First-principles data

According to DFT (PBE), orthorhombic Co2 Fe1 Sn3 (Cmmm) (-0.5% [100] uniaxial strain) has a density of states within about 0.2 eV of the Fermi level of 0.981 states/eV per atom, a spin polarisation near the Fermi level of -58.74 % and a largest spin moment on one atom of 1.434 μB.

At the DFT (PBEsol) level, TaNbC2 (P4/mmm) shows a mean Fermi velocity of 8.609 10⁵ m/s.